Calculated properties

* Al<sub>3</sub>Zn<sub>2</sub>BeSc<sub>3</sub> (space group No. 12): r2SCAN meta-GGA density 3.93 g/cm³, cohesive energy 3.70 eV/atom, states at Fermi level 0.76 per eV per atom
* ThPbF<sub>6</sub> (space group No. 5): r²SCAN+rVV10 volume 13.8 Å³/atom